DFT results

[LDA] Al8NP7 in P-4m2, 3 GPa: computed minimum direct band gap = 0.829 eV
[r2SCAN0] chalcopyrite zinc silicon nitride: computed minimum direct band gap = 5.832 eV